Calculated properties

Compound & Space group & Theory & Remark & Result \\
\hline
monoclinic MnCoLiRbSe$_{3}$ & No. 12 & DFT (r2SCAN) & - & computed band-gap energy 1.11 eV \\
cubic Au$_{2}$MnZr & No. 225 & DFT (r2SCAN) & - & ΔE$_{f}$ -0.47 eV/atom \\
monoclinic SiTeO$_{5}$ & No. 14 & r2SCAN+rVV10 & - & computed min. direct gap 2.17 eV \\
orthorhombic CuYTeS & No. 62 & r2SCAN+rVV10 & - & magnetic moment per atom 0.00 μB/atom \\
tetragonal Pd$_{2}$S & No. 122 & r2SCAN+rVV10 & - & ΔE$_{f}$ -0.18 eV/atom \\
rhombohedral Fe$_{3}$Sb$_{2}$O$_{7}$Br & No. 160 & r2SCAN+U+rVV10 & - & magnetic moment per atom 0.00 μB/atom \\
orthorhombic Ir$_{4}$As$_{3}$ & No. 62 & DFT (r2SCAN) & - & magnetic moment per atom 0.00 μB/atom \\
trigonal WCrCoCaSe$_{6}$ & No. 156 & DFT (r2SCAN) & - & ΔE$_{f}$ -0.75 eV/atom \\
tetragonal Ta$_{4}$N & No. 109 & DFT (r2SCAN) & - & V/N 15.6 Å^3/atom \\
Y2FeS4 & Pbam & r2SCAN+rVV10 & - & magnetic moment per atom 0.00 μB/atom \\
Ga2V4S7 & C2/m & hybrid DFT (HSE06) & - & computed band-gap energy 1.43 eV \\
tetragonal ordered Be$_{3}$As$_{0.5}$P$_{1.5}$ & No. 109 & DFT (r2SCAN) & - & B$_{0}$ 93 GPa \\
CoNi2B & Pnma & DFT (r2SCAN) & - & magnetic moment per atom 0.48 μB/atom \\
tetragonal NiCu$_{2}$S$_{2}$ & No. 113 & DFT (r2SCAN) & - & B$_{0}$ 103 GPa \\
triclinic calcium tungsten indium arsenide (Ca$_3$WInAs$_5$) & P1, No. 1 & DFT (r2SCAN) & - & V/N 27.0 Å^3/atom \\
VRu2B & Cmce & DFT (r2SCAN) & the magnetic order is undecided & maximum local magnetic moment 0.33 μB; magnetic polarization J 0.00 T; spin polarization ratio at the Fermi energy (absolute value) 0.00 %; E(lowest non-FM order) − E(FM) -3 meV per magnetic atom \\